First-principles data

r²SCAN predicts that Ca2In2O5 (space group Ima2) (-1% biaxial strain in the (001) plane) (remark: doubtful) has a harmonic mean of the directional hole effective masses of 0.927 m0.
PW91 gives Ba2O6SnTi (space group P4/mmm) (+2.4% uniaxial strain along [001]) (remark: doubtful) a harmonic mean of the directional hole effective masses of 1.444 m0.
r²SCAN gives F4HgRb2 (space group I4/mmm) (at 0.5 GPa) a harmonic mean of the directional hole effective masses of 0.843 m0.
LDA gives BrCsFTl (space group P4mm) (remark: doubtful) a harmonic mean of the directional hole effective masses of 0.730 m0.
PBE+D3 predicts that HLaO2 (space group P21/m) (-1.5% biaxial strain in the (001) plane) has a harmonic mean of the directional hole effective masses of 2.861 m0.
GGA-PBE gives Ba2O6ScTa (space group Amm2) (+1% uniaxial strain along [010]) (remark: doubtful) a harmonic mean of the directional hole effective masses of 1.633 m0.
GGA-PBE predicts that F2LuN2Nb (space group P-4m2) (remark: doubtful) has a harmonic mean of the directional hole effective masses of 0.843 m0.
GGA-PBE gives GaInO3 (space group Cm) (-3.6% uniaxial strain along [010], other dimensions held) a harmonic mean of the directional hole effective masses of 3.776 m0, an energy relative to the unstrained structure of 12.34 meV atom⁻¹ and a uniaxial stress σ (positive in tension) of -8.938 GPa.
PBEsol+D3 predicts that bütschliite C2CaK2O6 (+1.5% biaxial strain in the (0001) plane) has a harmonic mean of the directional hole effective masses of 2.304 m0.
PBE+D3 gives Ag2BrCl3Na2 (space group Pmm2) a harmonic mean of the directional hole effective masses of 2.343 m0.
GGA-PBE gives ordered Zr0.5Ti0.5O2 (space group I-4m2) (-3% uniaxial strain along [001]) a harmonic mean of the directional hole effective masses of 2.362 m0, an energy relative to the unstrained structure of 4.756 meV atom⁻¹ and a uniaxial stress σ (positive in tension) of -3.734 GPa.
r²SCAN gives ordered Ge0.25Sn0.75O (space group P4mm) (remark: doubtful) a harmonic mean of the directional hole effective masses of 1.915 m0.
LDA gives scandium niobate (space group P-4m2) (at 8 GPa) a harmonic mean of the directional hole effective masses of 1.213 m0.
LDA gives Ca2H3O6P (space group P-62m) (+2.4% uniaxial strain along [0001]) (remark: doubtful) a harmonic mean of the directional hole effective masses of 1.292 m0.
PBEsol+D3(BJ) predicts that cubic perovskite lanthanum aluminate (+1.6% biaxial strain in the (001) plane, other dimensions held) (remark: doubtful) has a harmonic mean of the directional hole effective masses of 0.882 m0.
PBEsol+D3 predicts that ClLiO2S2 (space group Imm2) has a harmonic mean of the directional hole effective masses of 1.345 m0.